Simulation summary

Cs2NF in Imm2, (100) surface, 7.4 Å film
functional: PET-MAD-S 1.6 (machine-learned potential)
surface energy σ: -0.05 J/m²

(1 1 0)-oriented L10 GaMn surface, 7.7 Å thick film
functional: GGA-PBEsol
remark: doubtful: it includes the strain energy of another functional's geometry
surface energy σ: 1.83 J/m²

(0 1 0)-oriented orthorhombic PbGeO4 surface in Cmmm, 13.7 Å thick film
functional: SevenNet-0 (machine-learned potential)
surface energy σ: 0.61 J/m²

MoSi2-type FeAl2 in I4/mmm, (001) surface, 12.7 Å film
functional: GGA-PBEsol
remark: doubtful
surface energy σ: 1.62 J/m²

(1 1 0)-oriented orthorhombic ordered PbSe0.5Te0.5 surface in Pmc21, 6.3 Å thick film
functional: GGA-PBE
remark: doubtful: it includes the strain energy of another functional's geometry
surface energy σ: 0.08 J/m²

(1 0 0)-oriented B31 RhGe surface, 8.6 Å thick film
functional: PET-MAD-S 1.6 (machine-learned potential)
surface energy σ: 2.04 J/m²

(0 1 0)-oriented monoclinic NiPdGeSi surface in P21/m, 5.2 Å thick film
functional: PET-OMat-S (machine-learned potential)
surface energy σ: 1.21 J/m²

(11-20)-oriented rhombohedral PbCdSTe surface in R3m, 8.4 Å thick film
functional: TPSS
remark: doubtful: it includes the strain energy of another functional's geometry
surface energy σ: 0.20 J/m²

(0 1 0)-oriented orthorhombic Al2Ru3Nb surface in Cmmm, 6.4 Å thick film
functional: GGA-PBEsol
surface energy σ: 2.44 J/m²

NiCu5 in P4/mmm, (110) surface, 3.6 Å film
functional: GGA-PBE
remark: doubtful: it includes the strain energy of another functional's geometry
surface energy σ: 1.61 J/m²

(0 1 0)-oriented marcasite CrSb2 surface, 10.1 Å thick film
functional: GGA-PBEsol
surface energy σ: 1.04 J/m²

Ga5PAs2Sb2 in R3m, (11-20) surface, 4.1 Å film
functional: LAK
remark: doubtful: it includes the strain energy of another functional's geometry
surface energy σ: 0.43 J/m²

AlBN2 in P3m1, (11-20) surface, 4.3 Å film
functional: GGA-PBEsol
surface energy σ: 1.57 J/m²

(1 0 0)-oriented orthorhombic Ti4CN surface in Cmmm, 3.5 Å thick film
functional: PET-MAD-S 1.6 (machine-learned potential)
surface energy σ: 2.64 J/m²

MgPbO2 in P4/nmm, (100) surface, 8.0 Å film
functional: PBE+D3(BJ)
remark: doubtful: it includes the strain energy of another functional's geometry
surface energy σ: 0.96 J/m²

(0 1 0)-oriented orthorhombic CrB4 surface in Pnnm, 8.2 Å thick film
functional: PET-OMat-S (machine-learned potential)
surface energy σ: 4.04 J/m²

(10-10)-oriented rhombohedral AlMg surface in R-3m, 4.4 Å thick film
functional: EAM (force field)
surface energy σ: 0.84 J/m²

(11-20)-oriented hexagonal NbVC2 surface in P-6m2, 4.4 Å thick film
functional: GGA-PBEsol
surface energy σ: 2.72 J/m²

(1 1 0)-oriented orthorhombic Ga4Pt surface in Ccce, 7.6 Å thick film
functional: r²SCAN
remark: doubtful: it includes the strain energy of another functional's geometry
surface energy σ: 0.77 J/m²

(11-20)-oriented trigonal ZnHgMgS3 surface in P3m1, 4.0 Å thick film
functional: revPBE
remark: doubtful: it includes the strain energy of another functional's geometry
surface energy σ: 0.21 J/m²

(1 0 0)-oriented tetragonal CuBiSeO surface in P4/nmm, 7.9 Å thick film
functional: r²SCAN
remark: doubtful: it includes the strain energy of another functional's geometry
surface energy σ: 0.47 J/m²

(10-10)-oriented wurtzite BeO surface in P63mc, 4.7 Å thick film
functional: GGA-PBE
remark: doubtful: it includes the strain energy of another functional's geometry
surface energy σ: 1.79 J/m²

InVC2 in R3m, (11-20) surface, 5.1 Å film
functional: LDA
remark: doubtful: it includes the strain energy of another functional's geometry
surface energy σ: 1.90 J/m²

(1 0 0)-oriented tetragonal PbSc3 surface in I4/mmm, 6.5 Å thick film
functional: r²SCAN
remark: doubtful: it includes the strain energy of another functional's geometry
surface energy σ: 1.17 J/m²